DFT results

| Crystal | Space group | Case | Theory | Remark | Result |
|---|---|---|---|---|---|
| H-terminated Si₀.₅Ge₀.₅(100)-(2×1) (one H per dimer atom) | - | recoil ejection of Ge from the surface, kick along the outward normal to the Ge atom, which has 3 Ge-Ge and 1 Ge-Si bonds to the surface and lies 2.66 Å below the highest atom, 1.22 nm² cell at 0 K | HSE06 on r2SCAN geometries | not checked against measurements | frozen-atom removal energy (to take neutral Ge far away with every atom frozen) 7.91 eV |
| CoCl2(10-14) with one added CoCl2 unit | - | reaction Co* + Cl* + CH3OH(g) → Co(OCH3)* + HCl(g) at the added Co atom (originally bonded to 4 Cl), 1.49 nm² cell | RPBE//r2SCAN+rVV10 | not checked against measurements; its electronic state is in doubt | reaction energy of the ligand's uptake 0.59 eV |
| a 3-atom Mg cluster on bare monoclinic HfO2(-111) | - | lowest form found, unreacted with the surface | PBEsol | the same calculation in r2SCAN+rVV10 missed its lab check; rests on an intact structure that is metastable against reacting with the surface | binding energy per atom against isolated adatoms (positive if bound) 0.27 eV; energy to detach one atom as an isolated adatom 0.74 eV |
| gas-phase reaction [Cd(OMe)2]2 → 2 Cd(OMe)2 | - | - | a collision-limit estimate on ωB97M(2)//PBE0-D3(BJ) | not checked against measurements | log10 of an upper bound on the high-pressure rate constant in s⁻¹ (200 °C) 1.3 |
| wurtzite GaN | P6₃mc, no. 186 | Fe-for-Ga substitution paired with a F interstitial, in its lowest form at each charge | DD-r2SCAN | not checked against measurements | relaxation volume (charge -1, Fermi level at the valence band top) 9.3 Å³; relaxation volume (charge -1, Fermi level at the conduction band bottom) 3.3 Å³; slope of the formation energy with tensile biaxial strain in the (001) plane (charge -1, Fermi level at the valence band top) -158 meV/%; slope of the formation energy with tensile strain under uniaxial stress along [100] (charge -1, Fermi level at the valence band top, minimum over orientations) -54 meV/%; slope of the formation energy with tensile strain under uniaxial stress along [100] (charge -1, Fermi level at the valence band top, maximum over orientations) -51 meV/% |
| the fourth intermediate in the aqueous cleavage of the Ge-O bond of GeF3-OSi(OH)3 (a cluster model of a silicate of Ge) by HCl | - | 3 further explicit waters, etchant at 1 mol/L, its parts already together, associative path; at this point: adduct | B3LYP-D4/C-PCM | - | Ge-O distance (bond to the leaving group) 2.255 Å; Ge-Cl distance (new bond) 2.223 Å; angle between the new bond and the bond to the leaving group 176 degrees |
| elementary step CH₃CH₂I* → C₂H₅* + I* on CO-covered Ir(111) with 7.8 preadsorbed CO per nm² | - | 1.03 nm² cell | RPBE//rev-vdW-DF2 | not checked against measurements; the layer rearranges into a higher form than its reference, and a lower one may exist | reaction energy (each species adsorbed separately) 0.01 eV |
| sapphire (Al₂O₃) | - | Ni interstitial, charge +2, spin 1, about S6 symmetry, nucleus: Ni with 6 O at 1.97 Å and 2 Al at 2.24 Å, part of the defect and with the most spin | DD-PBE0 on HSE06 geometries | transition-metal guests' couplings missed their lab check; the orbital term is left out, and may be large | axial ⁶¹Ni hyperfine coupling b (A∥ = a + 2b) 5.41 MHz |